DFT results

Ga2Ta5C3(01-12) (R-3m) was studied in DFT (r2SCAN), where its meta-GGA (r2SCAN) adsorption energy for *H equals -0.249 eV.
Within DFT (r2SCAN), Pd4Mn(121) (I4/m) is found to have a meta-GGA (r2SCAN) adsorption energy for *H of -0.59 eV, a meta-GGA (r2SCAN) adsorption energy for *S of -1.467 eV and a r2SCAN-calculated ΔΔE_ads(H − S) of 0.87 eV.
Within DFT (r2SCAN), hexagonal GaNiMn(11-20) (P6_3/mmc) (slab: large) is found to have a meta-GGA (r2SCAN) adsorption energy for *H of -0.734 eV.
HfGe(010) (Pnma) (slab: large) was studied in DFT (r2SCAN), where its meta-GGA (r2SCAN) adsorption energy for *H equals -0.53 eV.
Within DFT (r2SCAN), GaCo3Fe2(10-14) (P-3m1) is found to have a meta-GGA (r2SCAN) adsorption energy for *H of -0.716 eV, a r2SCAN Ead(CO) of -2.01 eV and a r²SCAN adsorption energy difference ΔE_H − ΔE_CO of 1.30 eV.
Nb8Ta(110) (I4/mmm) was studied in DFT (r2SCAN), where its meta-GGA (r2SCAN) adsorption energy for *H equals -1.00 eV, its meta-GGA (r2SCAN) adsorption energy for *Cl equals -2.67 eV and its r2SCAN-calculated ΔΔE_ads(H − Cl) equals 1.67 eV.
Within DFT (r2SCAN), Ga3Fe7(11-20) (R-3m) (slab: large) is found to have a meta-GGA (r2SCAN) adsorption energy for *H of -0.73 eV, a r2SCAN Ead(CH3) of 0.30 eV and a r²SCAN adsorption energy difference ΔE_H − ΔE_CH3 of -1.03 eV.
Within DFT (r2SCAN), PdIr2(110) (Immm) is found to have a meta-GGA (r2SCAN) adsorption energy for *H of -0.58 eV, a meta-GGA (r2SCAN) adsorption energy for *O of 0.68 eV and a r2SCAN-calculated ΔΔE_ads(H − O) of -1.26 eV.
Within DFT (r2SCAN), Nb3ScC4(201) (Cmmm) is found to have a meta-GGA (r2SCAN) adsorption energy for *H of -0.27 eV.
AlFe5Mn2(001) (P4/mmm) (slab: large) was studied in DFT (r2SCAN), where its meta-GGA (r2SCAN) adsorption energy for *H equals -0.926 eV.
Within DFT (r2SCAN), Cu2Zr2Si3(112) (P4/nmm) (slab: large) is found to have a meta-GGA (r2SCAN) adsorption energy for *H of -0.85 eV.
Zn3Ca5(001) (I4/mcm) (slab: large) was studied in DFT (r2SCAN), where its meta-GGA (r2SCAN) adsorption energy for *H equals -0.70 eV.
Ga2CoHf6(11-20) (P-62m) was studied in DFT (r2SCAN), where its meta-GGA (r2SCAN) adsorption energy for *H equals -1.33 eV.
The (201) surface of Cu4TeSe5 (Pmmn) was studied in DFT (r2SCAN), where its meta-GGA (r2SCAN) adsorption energy for *H equals -0.12 eV, its r2SCAN Ead(CO) equals -0.58 eV and its r²SCAN adsorption energy difference ΔE_H − ΔE_CO equals 0.46 eV.
The (211) surface of Ta2Ga (I4/mcm) (slab: large) was studied in DFT (r2SCAN), where its meta-GGA (r2SCAN) adsorption energy for *H equals -1.17 eV.
Within DFT (r2SCAN), Al5Mn2Ti(001) (P4/mmm) (slab: large) is found to have a meta-GGA (r2SCAN) adsorption energy for *H of -0.33 eV, a meta-GGA (r2SCAN) adsorption energy for *S of -2.04 eV and a r2SCAN-calculated ΔΔE_ads(H − S) of 1.71 eV.
cubic FeBaO3(211) (Pm-3m) was studied in DFT (r2SCAN), where its meta-GGA (r2SCAN) adsorption energy for *H equals -1.283 eV, its r2SCAN Ead(CO) equals -0.24 eV and its r²SCAN adsorption energy difference ΔE_H − ΔE_CO equals -1.04 eV.
Ti3Se3S(10-10) (P6_3/m) (slab: large) was studied in DFT (r2SCAN), where its meta-GGA (r2SCAN) adsorption energy for *H equals -1.38 eV, its meta-GGA (r2SCAN) adsorption energy for *N equals -2.73 eV and its r2SCAN-calculated ΔΔE_ads(H − N) equals 1.344 eV.
Within DFT (r2SCAN), SnCa(010) (Cmcm) is found to have a meta-GGA (r2SCAN) adsorption energy for *H of 0.08 eV.
CoMg2Sc2(001) (I4/mmm) was studied in DFT (r2SCAN), where its meta-GGA (r2SCAN) adsorption energy for *H equals -0.05 eV, its r2SCAN Ead(CH3) equals 0.73 eV and its r²SCAN adsorption energy difference ΔE_H − ΔE_CH3 equals -0.78 eV.
Ti3CN2 (Immm) was studied in DFT (r2SCAN), where its meta-GGA (r2SCAN) adsorption energy for *H equals 0.21 eV, its r2SCAN Ead(OH) equals -0.752 eV and its r²SCAN adsorption energy difference ΔE_H − ΔE_OH equals 0.96 eV.
Within DFT (r2SCAN), Co3Ta3C(111) (Fd-3m) is found to have a meta-GGA (r2SCAN) adsorption energy for *H of -1.134 eV.
Within DFT (r2SCAN), the (001) surface of Mo5HgB4 (Pmmm) (slab: large) is found to have a meta-GGA (r2SCAN) adsorption energy for *H of -0.72 eV, a r2SCAN Ead(OH) of -1.32 eV and a r²SCAN adsorption energy difference ΔE_H − ΔE_OH of 0.60 eV.
Within DFT (r2SCAN), TaZr2Si2(001) (P4/mbm) (slab: large) is found to have a meta-GGA (r2SCAN) adsorption energy for *H of -1.25 eV, a r2SCAN Ead(OH) of -2.868 eV and a r²SCAN adsorption energy difference ΔE_H − ΔE_OH of 1.62 eV.